r2SCAN+U gives Ba15BiCu8W8O48 (space group No. 1) a bulk elastic modulus of 120 GPa.

r²SCAN gives TlAgMgCdSe4 (space group P3m1) an E_form of -0.5 eV atom⁻¹.

r²SCAN predicts that Cd2SiS4 (space group No. 62) has a ρ of 4.09 g/cm^3, an energy above the lowest-energy combination of other phases of 26 meV/atom and an atomization energy per atom of 3.42 eV atom⁻¹.

r²SCAN predicts that Ru2ZrGa (space group No. 123) has a magnetic moment of 0.0 μB per atom.

r2SCAN+rVV10 predicts that CaMgSbBr (space group P63mc) has a ρ of 3.57 g/cm^3, an energy above the lowest-energy combination of other phases of 86 meV/atom and an atomization energy per atom of 3.40 eV atom⁻¹.

G0W0 from r2SCAN (with r2SCAN's spin-orbit coupling added) predicts that SrCaO2 (space group No. 166) has a minimum vertical band gap from one-shot GW with spin-orbit coupling of 6.15 eV and a calculated difference between the direct and fundamental band gaps (G0W0+SOC) of 0.28 eV.

HSE gives Sr2GaS3 (space group No. 12) a calculated Eg of 2.7 eV.

r2SCAN+rVV10 gives BaInAsTe (space group No. 14) a ρ of 5.64 g/cm^3, an energy above the lowest-energy combination of other phases of 217 meV/atom and an atomization energy per atom of 3.63 eV atom⁻¹.

r²SCAN gives Na8Al6Si6O25 (space group No. 195) a bulk elastic modulus of 39 GPa.

RPBE gives a (0001)-oriented surface of Ni3InSnS2 (space group No. 166) a *CO adsorption energy ΔE from RPBE of -0.31 eV.

QSGW with the vertex predicts that Sr4YBiSe4 (space group No. 87) has a fundamental gap from vertex-corrected quasiparticle self-consistent GW of 2.23 eV and a minimum direct band gap from QSGW with vertex corrections of 2.37 eV.

r²SCAN gives CaPdPb2 (space group No. 63) a mean atomic volume of 25 Å^3/atom.

r²SCAN gives NdRuO3 (space group Pnma) an E_form of -2.4 eV atom⁻¹.

r²SCAN predicts that half-Heusler NiZnSb has a mean atomic volume of 17 Å^3/atom.

r²SCAN predicts that a (101)-oriented surface of ScVO3 (space group No. 73) has a surface energy γ of 1.4 J m⁻².

r²SCAN gives MgGa4GeP6 (space group C222) a magnetic moment of 0.0 μB per atom.